DFT results

r2SCAN gives an interstitial C atom in hexagonal Ti₂AlN (P6₃/mmc, #194) (C on the N site with the host atom pushed off it, p(CH₄) = p(H₂) = 1 bar, assuming no compound formation) (remark: not checked against measurements; the lowest interstitial has a host atom off its site, which may take a high barrier to reach; in the undisturbed crystal it would dissolve less, bind to vacancies more strongly and perhaps move faster; beyond the dilute limit, so only a formal value) a base-10 logarithm of the solid solubility of carbon at 800 °C in atoms per matrix atom of -0.6. PBEsol on rescaled r2SCAN geometries gives interstitial C in VSi2 (P6222) (under 1 bar each of CH4 and H2, if no compound forms) (remark: not checked against measurements) a base-10 logarithm of the solid solubility of carbon at 100 °C in atoms per matrix atom of -44.4, a base-10 logarithm of the solid solubility of carbon at 400 °C in atoms per matrix atom of -22.5 and a base-10 logarithm of the solid solubility of carbon at 800 °C in atoms per matrix atom of -12.1.